Relaxed structures from a DFT study of these cases:
- the reaction Zr(OiPr)* + iPrOH(g) → Zr(OiPr)2* + H* (on O) at a top Zr atom (originally bonded to 6 O) on bare monoclinic ZrO2(-111)
- a top Zr atom (originally bonded to 6 O) carrying 1 OiPr (the surface has 1 H on its O atoms) on bare monoclinic ZrO2(-111)
- a top Zr atom (originally bonded to 6 O) carrying 2 OiPr (the surface has 2 H on its O atoms) on bare monoclinic ZrO2(-111)

They can include metastable forms and reference structures, such as a clean host or a free molecule. Learned potentials proposed many of the starting structures, and made any amorphous part.

A slab (C6H16O74Zr36), relaxed in r2SCAN+rVV10 with the first 36 atoms held:
132
Lattice="11.9703 0 0 -4.9808 11.1149 0 0 0 27.5" pbc="T T F"
O 8.003 3.232 6
O 2.352 6.937 6
O -3.298 10.642 6
O 10.682 0.442 6.446
O 5.031 4.147 6.446
O -0.619 7.852 6.446
O 4.436 0.532 6.537
O -1.214 4.237 6.537
O 5.106 7.942 6.537
O 8.232 0.659 6.926
Zr 9.528 2.347 6.899
O 2.582 4.364 6.926
Zr 3.877 6.052 6.899
O -3.069 8.069 6.926
Zr -1.773 9.757 6.899
O 1.8 2.027 7.142
O 8.12 5.732 7.142
O 2.47 9.437 7.142
Zr 3.832 2.599 7.155
Zr -1.819 6.304 7.155
Zr 4.501 10.009 7.155
Zr 6.307 0.128 7.431
Zr 0.589 0.353 7.428
Zr 0.657 3.833 7.431
Zr 6.909 4.058 7.428
Zr 6.976 7.538 7.431
Zr 1.258 7.763 7.428
O 5.876 2.143 7.948
O 0.226 5.848 7.948
O 6.546 9.553 7.948
O -0.562 2.257 8.149
O 5.758 5.962 8.149
O 0.108 9.667 8.149
O 8.593 3.098 8.498
O 2.943 6.803 8.498
O -2.708 10.508 8.498
O 3.787 2.983 9.119
O -1.875 6.663 9.142
O 4.44 10.372 9.144
O 6.701 0.2 9.514
O 1.039 3.932 9.517
O 7.369 7.635 9.513
O 0.239 0.309 9.747
O 6.557 4.014 9.744
O 0.929 7.733 9.725
Zr -0.112 5.779 10.045
Zr 6.209 9.491 10.047
Zr 5.56 2.069 10.055
O 4.256 0.457 10.163
O -1.391 4.186 10.241
O 4.918 7.883 10.173
Zr 6.065 5.999 10.314
Zr 0.383 9.709 10.28
Zr -0.291 2.326 10.366
Zr 8.604 3.61 10.542
Zr 2.984 7.311 10.489
Zr -2.684 11.007 10.468
O 9.742 1.725 10.6
O -1.563 9.144 10.597
Zr 2.807 3.844 10.719
O 4.113 5.432 10.655
Zr 8.454 0.164 10.772
Zr -2.861 7.536 10.771
O 1.792 1.89 11.036
O 8.119 5.609 11.076
O 2.458 9.301 11.095
O 7.311 1.975 11.278
O 1.653 5.715 11.287
O -4 9.405 11.307
O 4.442 2.805 11.621
O -1.042 6.713 11.655
O 5.237 10.352 11.677
O 6.132 6.666 12.293
O 0.446 10.217 12.335
O -0.221 2.737 12.403
O 3.245 7.386 12.643
O -2.358 11.077 12.61
O 8.966 3.641 12.653
O 2.482 3.777 12.827
O 8.101 0.063 12.892
O -3.165 7.494 12.87
O 6.367 3.972 13.033
Zr 1.497 1.801 13.207
Zr 2.221 9.211 13.257
Zr 7.742 5.472 13.414
Zr 2.017 5.771 13.364
Zr -3.602 9.473 13.385
Zr 7.724 2.13 13.45
Zr 4.526 3.359 13.573
Zr -1.111 7.031 13.626
O 0.298 0.177 13.683
Zr 5.225 10.738 13.651
O 0.949 7.639 13.794
Zr -0.578 11.057 13.821
O 5.783 1.568 13.882
O 0.114 5.25 13.864
Zr 5.165 7.277 13.892
O 6.483 8.962 13.993
O 9.732 1.56 14.191
Zr -1.334 3.606 14.188
O 3.895 5.398 14.238
O 3.318 1.732 14.31
O -2.319 5.57 14.275
O -1.698 9.176 14.287
O 3.985 9.162 14.35
O 0.6 2.722 14.841
O 6.604 6.298 14.822
O 1.02 10.122 14.935
O 7.97 3.535 14.993
H 0.749 9.373 15.477
H 0.632 2.478 15.767
H 5.729 4.579 15.944
H 5.508 2.78 16.049
O -1.358 3.806 16.162
C 7.54 3.462 16.348
H -0.31 6.32 16.275
H 7.442 1.303 16.446
C 6.028 3.66 16.452
H 9.031 1.993 16.862
H 8.042 4.278 16.881
C 7.955 2.13 16.955
H 0.441 4.166 17.091
C -0.637 4.394 17.203
C -0.789 5.914 17.173
H -1.848 6.182 17.162
H 5.723 3.744 17.498
H 7.676 2.086 18.011
H -0.311 6.375 18.04
H -1.011 2.736 18.536
C -1.108 3.823 18.534
H 9.809 4.069 18.693
H -0.526 4.226 19.365

A slab (C6H16O74Zr36), relaxed in r2SCAN+rVV10 with the first 36 atoms held:
132
Lattice="11.9703 0 0 -4.9808 11.1149 0 0 0 27.5" pbc="T T F"
O 8.003 3.232 6
O 2.352 6.937 6
O -3.298 10.642 6
O 10.682 0.442 6.446
O 5.031 4.147 6.446
O -0.619 7.852 6.446
O 4.436 0.532 6.537
O -1.214 4.237 6.537
O 5.106 7.942 6.537
O 8.232 0.659 6.926
Zr 9.528 2.347 6.899
O 2.582 4.364 6.926
Zr 3.877 6.052 6.899
O -3.069 8.069 6.926
Zr -1.773 9.757 6.899
O 1.8 2.027 7.142
O 8.12 5.732 7.142
O 2.47 9.437 7.142
Zr 3.832 2.599 7.155
Zr -1.819 6.304 7.155
Zr 4.501 10.009 7.155
Zr 6.307 0.128 7.431
Zr 0.589 0.353 7.428
Zr 0.657 3.833 7.431
Zr 6.909 4.058 7.428
Zr 6.976 7.538 7.431
Zr 1.258 7.763 7.428
O 5.876 2.143 7.948
O 0.226 5.848 7.948
O 6.546 9.553 7.948
O -0.562 2.257 8.149
O 5.758 5.962 8.149
O 0.108 9.667 8.149
O 8.593 3.098 8.498
O 2.943 6.803 8.498
O -2.708 10.508 8.498
O 3.787 2.983 9.119
O -1.874 6.663 9.142
O 4.44 10.372 9.144
O 6.701 0.2 9.514
O 1.039 3.931 9.517
O 7.369 7.634 9.513
O 0.239 0.309 9.747
O 6.557 4.014 9.744
O 0.929 7.733 9.724
Zr -0.112 5.779 10.045
Zr 6.209 9.491 10.047
Zr 5.56 2.069 10.055
O 4.256 0.457 10.163
O -1.391 4.186 10.241
O 4.919 7.884 10.173
Zr 6.065 5.999 10.313
Zr 0.383 9.709 10.28
Zr -0.291 2.326 10.367
Zr 8.604 3.61 10.542
Zr 2.984 7.312 10.488
Zr -2.684 11.007 10.468
O 9.742 1.725 10.599
O -1.563 9.144 10.597
Zr 2.807 3.844 10.719
O 4.113 5.432 10.655
Zr 8.454 0.164 10.772
Zr -2.861 7.537 10.771
O 1.792 1.89 11.037
O 8.12 5.609 11.075
O 2.458 9.301 11.095
O 7.311 1.975 11.278
O 1.653 5.715 11.286
O -4 9.405 11.306
O 4.442 2.806 11.62
O -1.042 6.714 11.655
O 5.237 10.351 11.677
O 6.133 6.667 12.292
O 0.446 10.217 12.335
O -0.223 2.736 12.404
O 3.245 7.387 12.643
O -2.358 11.076 12.609
O 8.966 3.641 12.653
O 2.482 3.777 12.826
O 8.101 0.063 12.892
O -3.164 7.494 12.87
O 6.367 3.972 13.031
Zr 1.496 1.801 13.208
Zr 2.22 9.212 13.257
Zr 7.722 2.131 13.45
Zr 7.742 5.472 13.413
Zr 2.016 5.771 13.363
Zr -3.602 9.472 13.386
Zr 4.526 3.36 13.573
Zr -1.111 7.03 13.627
O 0.297 0.177 13.681
Zr 5.225 10.739 13.651
O 0.95 7.639 13.795
Zr -0.579 11.058 13.821
O 5.782 1.568 13.882
O 0.115 5.25 13.862
Zr 5.165 7.277 13.891
O 6.483 8.962 13.994
O 9.731 1.56 14.192
Zr -1.335 3.605 14.191
O 3.897 5.397 14.235
O 3.318 1.732 14.309
O -2.319 5.569 14.275
O -1.698 9.176 14.287
O 3.985 9.162 14.35
O 0.598 2.723 14.841
O 6.604 6.298 14.821
O 1.02 10.123 14.934
O 7.965 3.535 14.993
H 0.748 9.375 15.477
H 0.644 2.502 15.772
H 5.719 4.575 15.933
H 5.501 2.775 16.053
O -1.362 3.809 16.164
C 7.531 3.464 16.346
H -0.271 6.303 16.267
C 6.019 3.66 16.449
H 7.434 1.305 16.452
H 9.023 1.997 16.864
H 8.03 4.283 16.879
C 7.947 2.134 16.957
H 0.411 4.15 17.147
H -1.837 6.213 17.11
C -0.665 4.401 17.218
C -0.785 5.924 17.157
H 5.713 3.753 17.494
H 7.67 2.093 18.013
H -0.324 6.389 18.031
C -1.187 3.863 18.544
H -1.112 2.774 18.566
H 9.732 4.133 18.669
H -0.62 4.268 19.385

A slab (C6H16O74Zr36), relaxed in r2SCAN+rVV10 with the first 36 atoms held:
132
Lattice="11.9703 0 0 -4.9808 11.1149 0 0 0 27.5" pbc="T T F"
O 8.003 3.232 6
O 2.352 6.937 6
O -3.298 10.642 6
O 10.682 0.442 6.446
O 5.031 4.147 6.446
O -0.619 7.852 6.446
O 4.436 0.532 6.537
O -1.214 4.237 6.537
O 5.106 7.942 6.537
O 8.232 0.659 6.926
Zr 9.528 2.347 6.899
O 2.582 4.364 6.926
Zr 3.877 6.052 6.899
O -3.069 8.069 6.926
Zr -1.773 9.757 6.899
O 1.8 2.027 7.142
O 8.12 5.732 7.142
O 2.47 9.437 7.142
Zr 3.832 2.599 7.155
Zr -1.819 6.304 7.155
Zr 4.501 10.009 7.155
Zr 6.307 0.128 7.431
Zr 0.589 0.353 7.428
Zr 0.657 3.833 7.431
Zr 6.909 4.058 7.428
Zr 6.976 7.538 7.431
Zr 1.258 7.763 7.428
O 5.876 2.143 7.948
O 0.226 5.848 7.948
O 6.546 9.553 7.948
O -0.562 2.257 8.149
O 5.758 5.962 8.149
O 0.108 9.667 8.149
O 8.593 3.098 8.498
O 2.943 6.803 8.498
O -2.708 10.508 8.498
O 3.787 2.982 9.12
O -1.874 6.665 9.141
O 4.439 10.373 9.144
O 6.701 0.2 9.515
O 1.04 3.932 9.517
O 7.368 7.634 9.512
O 0.238 0.31 9.746
O 6.558 4.015 9.743
O 0.928 7.733 9.725
Zr -0.112 5.78 10.046
Zr 6.208 9.491 10.045
Zr 5.56 2.069 10.054
O 4.258 0.456 10.164
O -1.391 4.186 10.235
O 4.918 7.884 10.171
Zr 6.066 5.999 10.313
Zr 0.382 9.708 10.283
Zr -0.291 2.328 10.365
Zr 8.605 3.612 10.54
Zr 2.985 7.311 10.49
Zr -2.684 11.008 10.468
O 9.742 1.726 10.602
O -1.562 9.143 10.6
Zr 2.809 3.844 10.719
O 4.115 5.43 10.655
Zr 8.454 0.166 10.77
Zr -2.861 7.536 10.769
O 1.791 1.892 11.033
O 8.119 5.609 11.074
O 2.455 9.301 11.097
O 7.309 1.979 11.278
O 1.656 5.714 11.285
O -4 9.406 11.302
O 4.446 2.802 11.625
O -1.052 6.703 11.653
O 5.235 10.35 11.675
O 6.136 6.668 12.291
O 0.435 10.216 12.348
O -0.221 2.742 12.403
O 8.971 3.646 12.65
O 3.269 7.384 12.644
O -2.36 11.082 12.605
O 2.483 3.775 12.826
O 8.103 0.073 12.887
O -3.168 7.497 12.869
O 6.372 3.973 13.033
Zr 1.5 1.801 13.203
Zr 2.221 9.202 13.255
Zr 7.724 2.14 13.444
Zr 7.75 5.478 13.411
Zr 2.019 5.77 13.36
Zr -3.606 9.478 13.378
Zr 4.531 3.362 13.577
Zr -1.108 7.044 13.625
Zr 5.222 10.746 13.647
O 0.293 0.18 13.674
O 0.94 7.641 13.701
Zr -0.579 11.046 13.84
O 5.793 1.585 13.938
O 0.124 5.259 13.885
Zr 5.17 7.281 13.891
O 6.476 8.967 13.99
O 9.727 1.564 14.2
Zr -1.329 3.614 14.19
O 3.898 5.391 14.24
O 3.324 1.723 14.307
O -2.312 5.574 14.27
O -1.705 9.185 14.271
O 3.975 9.18 14.363
O 0.602 2.717 14.839
O 6.608 6.3 14.819
O 1.054 10.11 14.923
O 7.98 3.544 14.995
H 1.564 10.643 15.54
H 0.643 2.488 15.769
H 5.749 4.604 15.962
H 5.529 2.811 16.096
O -1.347 3.814 16.164
H -0.31 6.345 16.282
C 7.566 3.498 16.354
H 7.468 1.349 16.496
C 6.057 3.695 16.48
H 9.067 2.035 16.869
H 8.076 4.322 16.868
C 7.995 2.181 16.984
H 0.458 4.189 17.075
C -0.62 4.409 17.199
C -0.787 5.927 17.174
H -1.848 6.184 17.163
H 5.77 3.795 17.53
H 7.734 2.154 18.044
H -0.315 6.391 18.043
H -0.968 2.744 18.534
C -1.073 3.831 18.534
H 9.845 4.07 18.705
H -0.485 4.237 19.36

A slab (C6H16O74Zr36), relaxed in r2SCAN+rVV10 with the first 36 atoms held:
132
Lattice="11.9703 0 0 -4.9808 11.1149 0 0 0 27.5" pbc="T T F"
O 8.003 3.232 6
O 2.352 6.937 6
O -3.298 10.642 6
O 10.682 0.442 6.446
O 5.031 4.147 6.446
O -0.619 7.852 6.446
O 4.436 0.532 6.537
O -1.214 4.237 6.537
O 5.106 7.942 6.537
O 8.232 0.659 6.926
Zr 9.528 2.347 6.899
O 2.582 4.364 6.926
Zr 3.877 6.052 6.899
O -3.069 8.069 6.926
Zr -1.773 9.757 6.899
O 1.8 2.027 7.142
O 8.12 5.732 7.142
O 2.47 9.437 7.142
Zr 3.832 2.599 7.155
Zr -1.819 6.304 7.155
Zr 4.501 10.009 7.155
Zr 6.307 0.128 7.431
Zr 0.589 0.353 7.428
Zr 0.657 3.833 7.431
Zr 6.909 4.058 7.428
Zr 6.976 7.538 7.431
Zr 1.258 7.763 7.428
O 5.876 2.143 7.948
O 0.226 5.848 7.948
O 6.546 9.553 7.948
O -0.562 2.257 8.149
O 5.758 5.962 8.149
O 0.108 9.667 8.149
O 8.593 3.098 8.498
O 2.943 6.803 8.498
O -2.708 10.508 8.498
O 3.789 2.991 9.121
O -1.88 6.652 9.139
O 4.443 10.371 9.145
O 6.705 0.209 9.511
O 1.041 3.931 9.521
O 7.366 7.624 9.513
O 6.56 4.018 9.736
O 0.919 7.725 9.727
O 0.245 0.315 9.755
Zr -0.11 5.775 10.046
Zr 6.212 9.493 10.043
O 4.255 0.465 10.143
Zr 5.557 2.069 10.053
O -1.391 4.178 10.24
O 4.919 7.884 10.188
Zr 6.047 6 10.307
Zr 0.397 9.711 10.278
Zr -0.285 2.324 10.382
Zr 8.611 3.586 10.514
Zr 2.968 7.332 10.504
Zr -2.674 11.015 10.479
O 9.742 1.722 10.605
O -1.558 9.139 10.599
Zr 2.809 3.848 10.725
O 4.11 5.438 10.652
Zr 8.445 0.147 10.78
Zr -2.851 7.55 10.751
O 1.807 1.898 11.044
O 8.11 5.592 11.083
O 2.448 9.311 11.085
O 7.311 1.988 11.281
O 1.65 5.711 11.294
O -3.999 9.397 11.292
O 4.465 2.832 11.625
O -1.07 6.682 11.649
O 5.249 10.344 11.679
O 6.122 6.64 12.325
O 0.429 10.266 12.296
O -0.209 2.729 12.417
O 3.27 7.372 12.643
O -2.375 11.071 12.613
O 8.971 3.668 12.652
O 2.493 3.78 12.845
O -3.194 7.465 12.843
O 8.121 0.086 12.885
O 6.385 4.02 13.094
Zr 1.522 1.778 13.22
Zr 7.834 5.435 13.282
Zr 2.005 5.77 13.369
Zr 2.109 9.299 13.365
Zr -3.601 9.467 13.365
Zr 7.732 2.126 13.457
Zr 4.529 3.351 13.58
Zr -1.117 7.045 13.62
O 0.918 7.607 13.649
Zr 5.233 10.733 13.649
O 0.297 0.153 13.705
Zr 5.051 7.319 13.822
O 5.794 1.63 13.885
O 0.113 5.245 13.916
Zr -0.496 11.023 13.89
O 6.483 8.909 14.014
O 9.757 1.555 14.182
Zr -1.321 3.591 14.225
O 3.333 1.738 14.326
O 3.925 5.442 14.259
O -2.341 5.578 14.301
O -1.734 9.111 14.251
O 3.996 9.156 14.332
O 1.022 10.136 14.8
O 0.601 2.691 14.853
O 6.651 6.3 14.912
O 8.037 3.475 15.022
H 7.162 6.772 15.576
H 0.675 2.464 15.781
H 5.796 4.496 16.01
H 5.586 2.707 16.124
O -1.332 3.807 16.192
C 7.627 3.384 16.379
H 7.521 1.223 16.455
C 6.117 3.584 16.517
H -0.489 6.354 16.452
H 9.116 1.904 16.869
H 8.148 4.186 16.919
C 8.041 2.042 16.968
H 0.522 4.199 16.991
C -0.552 4.335 17.224
C -0.802 5.833 17.361
H -1.867 6.018 17.519
H 5.839 3.671 17.57
H 7.768 1.988 18.025
H -0.24 6.256 18.196
H -0.687 2.529 18.406
C -0.86 3.6 18.523
H 10.06 3.744 18.788
H -0.238 3.967 19.342

A slab (C6H16O74Zr36), relaxed in r2SCAN+rVV10 with the first 36 atoms held:
132
Lattice="11.9703 0 0 -4.9808 11.1149 0 0 0 27.5" pbc="T T F"
O 8.003 3.232 6
O 2.352 6.937 6
O -3.298 10.642 6
O 10.682 0.442 6.446
O 5.031 4.147 6.446
O -0.619 7.852 6.446
O 4.436 0.532 6.537
O -1.214 4.237 6.537
O 5.106 7.942 6.537
O 8.232 0.659 6.926
Zr 9.528 2.347 6.899
O 2.582 4.364 6.926
Zr 3.877 6.052 6.899
O -3.069 8.069 6.926
Zr -1.773 9.757 6.899
O 1.8 2.027 7.142
O 8.12 5.732 7.142
O 2.47 9.437 7.142
Zr 3.832 2.599 7.155
Zr -1.819 6.304 7.155
Zr 4.501 10.009 7.155
Zr 6.307 0.128 7.431
Zr 0.589 0.353 7.428
Zr 0.657 3.833 7.431
Zr 6.909 4.058 7.428
Zr 6.976 7.538 7.431
Zr 1.258 7.763 7.428
O 5.876 2.143 7.948
O 0.226 5.848 7.948
O 6.546 9.553 7.948
O -0.562 2.257 8.149
O 5.758 5.962 8.149
O 0.108 9.667 8.149
O 8.593 3.098 8.498
O 2.943 6.803 8.498
O -2.708 10.508 8.498
O 3.782 2.979 9.118
O -1.88 6.672 9.143
O 4.445 10.383 9.141
O 6.7 0.208 9.516
O 1.042 3.927 9.506
O 7.375 7.632 9.521
O 0.237 0.306 9.738
O 6.557 4.017 9.734
O 0.929 7.742 9.735
Zr -0.118 5.788 10.029
Zr 5.555 2.061 10.051
Zr 6.225 9.481 10.059
O 4.25 0.459 10.167
O -1.395 4.179 10.2
O 4.921 7.881 10.153
Zr -0.29 2.312 10.299
Zr 6.066 6.003 10.314
Zr 0.374 9.727 10.324
Zr 8.597 3.617 10.514
Zr 2.983 7.328 10.487
Zr -2.695 10.987 10.485
O 9.759 1.726 10.616
O -1.561 9.133 10.599
Zr 2.806 3.853 10.711
O 4.113 5.436 10.661
Zr 8.451 0.164 10.766
Zr -2.878 7.549 10.815
O 1.767 1.893 11.054
O 8.119 5.601 11.082
O 2.453 9.318 11.103
O 7.312 1.985 11.279
O 1.657 5.721 11.278
O -3.99 9.404 11.333
O 4.452 2.829 11.609
O -1.058 6.665 11.647
O 5.199 10.31 11.665
O 6.142 6.685 12.291
O -0.209 2.85 12.356
O 0.452 10.245 12.381
O 9.002 3.632 12.616
O 3.283 7.407 12.628
O -2.313 11.102 12.591
O 2.48 3.784 12.82
O 8.119 0.1 12.902
O -3.189 7.462 12.922
O 6.42 3.967 13.031
Zr 1.533 1.808 13.213
Zr 2.069 5.787 13.348
Zr 2.202 9.236 13.263
O 0.249 0.226 13.434
Zr 7.777 5.494 13.439
Zr 7.678 2.138 13.461
Zr 4.546 3.38 13.548
Zr -3.522 9.519 13.525
Zr -1.056 6.989 13.605
Zr 5.236 10.753 13.62
O 1.008 7.603 13.786
O 5.776 1.586 13.94
Zr -1.3 3.571 13.883
O 0.191 5.196 13.921
Zr 5.194 7.32 13.883
Zr -0.672 11.017 13.946
O -1.451 8.963 14.002
O 6.514 9.013 14.042
O 9.75 1.612 14.202
O 3.938 5.408 14.217
O 3.317 1.83 14.292
O -2.249 5.475 14.325
O 3.998 9.179 14.338
O 6.624 6.304 14.825
O 0.421 2.614 14.882
O 8.015 3.563 15.014
O 1.038 10.119 14.967
O -2.618 10.617 15.209
H 0.802 9.369 15.524
H 1.923 0.272 15.585
H 5.631 4.445 15.878
H 1.899 4.491 16.128
H 5.696 2.66 16.187
C 0.397 2.94 16.262
H -0.412 3.691 16.417
C 7.593 3.692 16.364
H 2.527 2.887 16.534
C 6.071 3.646 16.483
H 11.137 1.219 16.686
C 1.701 3.582 16.699
H 7.928 4.678 16.711
H 7.935 1.618 16.869
H 0.88 1.002 17.097
C 0.05 1.713 17.092
H 9.331 2.669 17.142
C 8.244 2.611 17.213
H 5.76 3.823 17.515
H 1.665 3.845 17.758
H -0.151 1.99 18.129
H 7.96 2.714 18.263

A slab (C6H16O74Zr36), relaxed in r2SCAN+rVV10 with the first 36 atoms held:
132
Lattice="11.9703 0 0 -4.9808 11.1149 0 0 0 27.5" pbc="T T F"
O 8.003 3.232 6
O 2.352 6.937 6
O -3.298 10.642 6
O 10.682 0.442 6.446
O 5.031 4.147 6.446
O -0.619 7.852 6.446
O 4.436 0.532 6.537
O -1.214 4.237 6.537
O 5.106 7.942 6.537
O 8.232 0.659 6.926
Zr 9.528 2.347 6.899
O 2.582 4.364 6.926
Zr 3.877 6.052 6.899
O -3.069 8.069 6.926
Zr -1.773 9.757 6.899
O 1.8 2.027 7.142
O 8.12 5.732 7.142
O 2.47 9.437 7.142
Zr 3.832 2.599 7.155
Zr -1.819 6.304 7.155
Zr 4.501 10.009 7.155
Zr 6.307 0.128 7.431
Zr 0.589 0.353 7.428
Zr 0.657 3.833 7.431
Zr 6.909 4.058 7.428
Zr 6.976 7.538 7.431
Zr 1.258 7.763 7.428
O 5.876 2.143 7.948
O 0.226 5.848 7.948
O 6.546 9.553 7.948
O -0.562 2.257 8.149
O 5.758 5.962 8.149
O 0.108 9.667 8.149
O 8.593 3.098 8.498
O 2.943 6.803 8.498
O -2.708 10.508 8.498
O 3.782 2.976 9.119
O -1.881 6.672 9.142
O 4.443 10.379 9.141
O 6.701 0.208 9.517
O 1.042 3.927 9.507
O 7.374 7.631 9.521
O 0.235 0.306 9.739
O 6.558 4.016 9.736
O 0.929 7.742 9.735
Zr 5.557 2.06 10.049
Zr -0.116 5.789 10.028
Zr 6.225 9.481 10.059
O 4.251 0.46 10.169
O -1.395 4.179 10.2
O 4.923 7.879 10.159
Zr -0.292 2.312 10.302
Zr 6.066 6.004 10.313
Zr 0.374 9.728 10.326
Zr 8.598 3.617 10.513
Zr 2.983 7.325 10.49
Zr -2.696 10.988 10.486
O 9.755 1.724 10.611
O -1.561 9.135 10.601
Zr 2.804 3.853 10.71
O 4.113 5.434 10.658
Zr 8.451 0.161 10.768
Zr -2.877 7.551 10.813
O 1.766 1.893 11.055
O 8.118 5.6 11.083
O 2.45 9.314 11.107
O 7.31 1.985 11.286
O 1.657 5.721 11.277
O -3.991 9.404 11.33
O 4.463 2.836 11.609
O -1.055 6.67 11.641
O 5.197 10.309 11.662
O 6.139 6.666 12.299
O -0.217 2.846 12.36
O 0.452 10.256 12.385
O 9.004 3.629 12.61
O 3.288 7.398 12.632
O -2.314 11.101 12.592
O 2.474 3.781 12.813
O 8.114 0.09 12.901
O -3.188 7.468 12.916
O 6.433 3.952 13.085
Zr 1.521 1.807 13.214
Zr 2.205 9.233 13.266
O 0.248 0.217 13.433
Zr 7.786 5.494 13.439
Zr 2.069 5.78 13.352
Zr 7.681 2.131 13.461
Zr 4.54 3.374 13.545
Zr -3.523 9.518 13.525
Zr -1.046 6.997 13.597
Zr 5.235 10.742 13.62
O 1.011 7.602 13.784
Zr -1.314 3.572 13.895
O 0.196 5.192 13.924
Zr 5.197 7.304 13.894
O 5.774 1.607 13.99
O -1.45 8.967 14.007
O 6.516 8.999 14.038
Zr -0.676 11.018 13.953
O 9.755 1.593 14.182
O 3.934 5.388 14.231
O 3.307 1.83 14.288
O -2.238 5.492 14.304
O 3.998 9.17 14.342
O 6.628 6.285 14.831
O 0.406 2.606 14.883
O 8.135 3.561 15.004
O 1.041 10.118 14.967
O -2.621 10.618 15.215
H 0.812 9.377 15.538
H 1.922 0.272 15.593
H 6.499 3.88 16.198
H 2.004 4.347 16.154
H 7.068 1.434 16.272
C 0.363 2.941 16.26
C 7.552 3.56 16.3
H -0.385 3.759 16.385
H 10.937 1.345 16.645
H 2.467 2.708 16.625
C 1.699 3.477 16.738
H 8.23 5.559 16.733
C 7.592 2.161 16.901
H 8.628 1.836 17.021
H 0.641 0.96 17.084
C -0.116 1.749 17.075
C 8.263 4.569 17.185
H 9.309 4.273 17.318
H 1.644 3.769 17.788
H 7.112 2.151 17.882
H -0.31 2.037 18.111
H 7.793 4.614 18.169

A slab (C6H16O74Zr36), relaxed in r2SCAN+rVV10 with the first 36 atoms held:
132
Lattice="11.9703 0 0 -4.9808 11.1149 0 0 0 27.5" pbc="T T F"
O 8.003 3.232 6
O 2.352 6.937 6
O -3.298 10.642 6
O 10.682 0.442 6.446
O 5.031 4.147 6.446
O -0.619 7.852 6.446
O 4.436 0.532 6.537
O -1.214 4.237 6.537
O 5.106 7.942 6.537
O 8.232 0.659 6.926
Zr 9.528 2.347 6.899
O 2.582 4.364 6.926
Zr 3.877 6.052 6.899
O -3.069 8.069 6.926
Zr -1.773 9.757 6.899
O 1.8 2.027 7.142
O 8.12 5.732 7.142
O 2.47 9.437 7.142
Zr 3.832 2.599 7.155
Zr -1.819 6.304 7.155
Zr 4.501 10.009 7.155
Zr 6.307 0.128 7.431
Zr 0.589 0.353 7.428
Zr 0.657 3.833 7.431
Zr 6.909 4.058 7.428
Zr 6.976 7.538 7.431
Zr 1.258 7.763 7.428
O 5.876 2.143 7.948
O 0.226 5.848 7.948
O 6.546 9.553 7.948
O -0.562 2.257 8.149
O 5.758 5.962 8.149
O 0.108 9.667 8.149
O 8.593 3.098 8.498
O 2.943 6.803 8.498
O -2.708 10.508 8.498
O 3.779 2.978 9.125
O -1.876 6.682 9.145
O 4.444 10.392 9.129
O 6.696 0.209 9.51
O 1.047 3.922 9.513
O 7.372 7.621 9.513
O 0.239 0.316 9.735
O 6.563 4.024 9.735
O 0.928 7.733 9.728
Zr -0.12 5.788 10.038
Zr 5.552 2.064 10.051
O 4.921 7.875 10.15
Zr 6.227 9.48 10.054
O 4.247 0.463 10.173
O -1.394 4.184 10.19
Zr -0.281 2.312 10.319
Zr 6.066 6.005 10.312
Zr 0.38 9.718 10.285
Zr 8.602 3.628 10.509
Zr 2.988 7.314 10.485
Zr -2.703 10.991 10.498
O 9.765 1.731 10.631
O -1.547 9.142 10.618
Zr 8.453 0.167 10.748
Zr 2.8 3.841 10.732
O 4.111 5.428 10.66
Zr -2.875 7.563 10.809
O 1.773 1.887 11.089
O 8.126 5.617 11.092
O 2.455 9.307 11.083
O 7.316 1.997 11.273
O 1.655 5.712 11.29
O -3.992 9.4 11.284
O 4.471 2.839 11.624
O 5.158 10.282 11.634
O -1.048 6.684 11.662
O 6.148 6.672 12.294
O 0.486 10.283 12.334
O -0.197 2.911 12.362
O 9.006 3.659 12.603
O 3.293 7.394 12.629
O -2.314 11.072 12.633
O 2.479 3.773 12.847
O 8.12 0.097 12.884
O -3.153 7.525 12.928
O 6.435 3.972 13.093
O 0.191 0.246 13.234
Zr 2.246 9.228 13.244
Zr 1.516 1.787 13.276
Zr 7.718 2.149 13.444
Zr 7.781 5.517 13.437
Zr 2.061 5.78 13.36
Zr -3.569 9.544 13.546
Zr 4.548 3.377 13.565
Zr -1.056 7.058 13.62
Zr 5.226 10.763 13.586
O 1.002 7.635 13.744
Zr -0.567 11.037 13.84
O 5.816 1.588 13.937
Zr -1.301 3.611 13.883
Zr 5.188 7.322 13.881
O 0.192 5.245 13.973
O 6.459 9.018 13.961
O 9.749 1.617 14.16
O 3.933 5.398 14.236
O -1.466 9.058 14.193
O 3.356 1.784 14.279
O -2.24 5.531 14.293
O 3.984 9.175 14.343
O 6.641 6.34 14.827
O 0.384 2.626 14.884
O 1.072 10.121 14.935
O 8.139 3.567 15.006
O -3.309 10.626 15.292
H 0.789 9.351 15.441
H -2.734 10.223 15.95
H 5.77 2.73 16.103
H 2.285 3.935 16.233
H 5.928 4.524 16.164
C 0.401 2.873 16.291
C 7.791 3.464 16.382
H -0.173 3.808 16.46
H 2.415 2.214 16.627
C 6.28 3.575 16.578
H 10.657 1.614 16.669
H 8.122 2.475 16.74
H 0.258 0.804 16.821
C 1.816 3.113 16.78
H 8.209 5.525 16.832
C -0.286 1.73 17.02
H 9.603 4.45 17.037
C 8.522 4.537 17.174
H 6.026 3.548 17.64
H 1.811 3.365 17.842
H -0.305 1.918 18.096
H 8.304 4.441 18.24
